{"formula": "monoclinic ordered InAs₀.₆Sb₀.₄", "sg": "C2/m", "case": "(1 0 0) facet, slab thickness = 9.3 Å", "xc": "DFT (PBEsol)", "work function [eV]": 4.53}